Within r²SCAN+rVV10, Mo1 Nb1 Te4 (Pm, no. 6) is found to have a 4d orbital population per Nb atom (occupied states) of 4.3, a normalized first moment of the occupied Nb 4d projected density of states about E_F of -2.26 eV, a 4d orbital population per Mo atom (occupied states) of 5.4, a normalized first moment of the occupied Mo 4d projected density of states about E_F of -2.25 eV, a 5s orbital population per Te atom (occupied states) of 1.8 and a normalized first moment of the occupied Te 5s projected density of states about E_F of -11.24 eV.

Within r²SCAN+rVV10, Li3 Se8 U1 Y3 (R-3m, no. 166) is found to have a formation energy per atom of -1.9 eV per atom.

Within r2SCAN meta-GGA, Ca3ZnGa (Cmcm) is found to have a magnitude of the Ga quadrupole coupling constant of 2.90 MHz and a highest Ga NQR frequency of 1.47 MHz.

Within r2SCAN meta-GGA, La2Pd7Al12 (P-6) is found to have a formation energy per atom of -0.8 eV per atom.

Within r2SCAN meta-GGA, V2Ru3Si2 (R3m) is found to have an ε′(633 nm) of 28 and a dielectric loss factor ε″ at 633 nm wavelength of 39.

Bi1 Cl6 Ni1 Tl1 (P312, no. 149) was studied in r²SCAN+U+rVV10 shifted to the HSE06 gap, where its direct absorption onset at α = 1 μm⁻¹ equals 3.74 eV, its theoretical onset–gap separation (E_onset − E_gap) equals 0.12 eV, its direct absorption onset at α = 10 μm⁻¹ equals 4.80 eV, its direct-transition absorption coefficient α(589 nm) equals 0.00 per μm and its maximum theoretical PV efficiency for a 0.5-micrometer-thick absorber (direct absorption only) equals 0.4 %.

Fr1 Mo2 O8 V1 (P-3m1, no. 164) was studied in r²SCAN+U, where its m_h* (ab plane) equals 3.8 m0.

Within r2SCAN meta-GGA, YNi3Si (P4mm) is found to have a first-neighbor distance r(Ni–Si) of 2.23 angstrom and a first-neighbor distance r(Y–Ni) of 2.86 angstrom.

Within r²SCAN+U, F5 Ni1 Ru1 (C2/c, no. 15) is found to have an electron effective mass for density of states calculations of 11 m0, an effective density of states in the conduction band at 300 K of 9.6e+20 cm^-3, a gap to the next-higher conduction band in the same spin channel of 0.00 eV, a valence-band hole effective mass of 4.9 m0, a m_h* (DOS) of 9.7 m0 and an effective density of states in the valence band at 300 K of 7.6e+20 cm^-3.

LaCuPCl (R-3m) was studied in r²SCAN+rVV10, where its magnitude of the Cu quadrupole coupling constant equals 6.41 MHz, its highest Cu NQR frequency equals 3.21 MHz, its EFG tensor eigenvalue V_zz for P equals -0.071 ×10²¹ V/m², its (V_xx − V_yy)/V_zz at the P site equals 0.00, its EFG tensor eigenvalue V_zz for Cl equals -0.63 ×10²¹ V/m² and its (V_xx − V_yy)/V_zz at the Cl site equals 0.00.

Cl4 Li1 Zr1 (P2/m, no. 10) was studied in HSE06 hybrid DFT, where its theoretical band gap equals 0.0 eV.

Within r2SCAN meta-GGA, Al1 Cu1 Se3 Sr1 (P21/m, no. 11) is found to have a magnitude of the Cu quadrupole coupling constant of 7.00 MHz, a highest Cu NQR frequency of 3.61 MHz, an EFG tensor eigenvalue V_zz for Al of -1.50 ×10²¹ V/m², a (V_xx − V_yy)/V_zz at the Al site of 0.24, a magnitude of the Al quadrupole coupling constant of 5.33 MHz and a highest Al NQR frequency of 1.58 MHz.